DFT results

At the TM level, Cu_Bi in rhombohedral perovskite BiAlO3 (1 in 8) (remark: doubtful: it includes the strain energy of another functional's geometry) shows a substitution energy of 4.0 eV. According to PBEsol, a film with its surfaces parallel to the (110) planes of Sc3Pd2Zn (about 9 Å thick, with Cu for the outermost Pd) has a density of electronic states g(E) within roughly 0.2 eV on either side of the Fermi level of 0.975 states/eV per atom. At the HSE06 level, Pb_Al (8-fold site) in RuRh2Al3 (P4/mmm) (1 in 12) shows a substitution energy of 3.5 eV. At the HSE06+D3(BJ) level, Sb_Ti in Hf4TiS10 (P-3m1) (1 in 4) (remark: doubtful) shows a total magnetic moment per cell of 0.500 μ_B and a highest spin magnetic moment among all atomic sites of 0.079 μ_B.